Simulation summary

- rhombohedral InAgSeS (R3m): GGA-PBEsol formation energy -0.35 eV/atom
- tetragonal Ni3Pd3GeSi5 (P4mm): r²SCAN formation energy -0.36 eV/atom
- Lu4PAsSb2 (P2/m): r²SCAN formation energy -1.45 eV/atom
- monoclinic Bi2CuF8 (C2/m): r²SCAN (remark: doubtful: it includes the strain energy of another functional's geometry) formation energy -2.31 eV/atom
- rhombohedral Hg3MgS2Se2 (R3m): SevenNet-l3i5 (machine-learned potential) formation energy -0.45 eV/atom
- TaSi5Ge6 (C222): r²SCAN formation energy 0.28 eV/atom
- tetragonal NbYGe (I4/mmm): r²SCAN formation energy -0.72 eV/atom
- monoclinic Pt2SnS2Se4 (Cm): r2SCAN+rVV10 (remark: doubtful: it includes the strain energy of another functional's geometry) formation energy -0.49 eV/atom
- CsK2Cl3 (P-3m1): PET-MAD-S 1.6+D3(BJ) (machine-learned potential) formation energy -2.31 eV/atom
- rhombohedral Pb3MgS2Se2 (R-3m): GGA-PBEsol formation energy -0.72 eV/atom
- Zr3TiIn2C2 (P3m1): WC (remark: doubtful: it includes the strain energy of another functional's geometry) formation energy -0.78 eV/atom
- tetragonal Pd6MnMg (I4mm): r²SCAN formation energy -0.43 eV/atom
- monoclinic Ti2HfS6 (C2/m): MACE-MPA-0+D3(BJ) (machine-learned potential) formation energy -1.49 eV/atom
- trigonal In2SeS (P-3m1): r2SCAN+D3(BJ) formation energy -0.70 eV/atom
- ScB4Sb5 (I-4): PET-MAD-S 1.6+D3(BJ) (machine-learned potential) formation energy 0.38 eV/atom
- trigonal In4Co6BiAu (P3m1): GGA-PBEsol formation energy 0.22 eV/atom